r²SCAN predicts that the Si–C complex (Si$_{\mathrm{Hf}}$–C$_{\mathrm{O}}$) in HfZrO$_4$ (hafnium zirconate) (space group Pc) (polar orthorhombic phase, alternating Hf and Zr (001) planes, -2 charge state, 4-fold coordinated O site, C1 symmetry) (remark: the structure may be metastable in r2SCAN) has a mean distance from Si to 3 O neighbours (for the defect's Si) of 1.692 Å, a bond length C-Si (at the defect) of 1.817 Å and a net spin moment of 0 μB.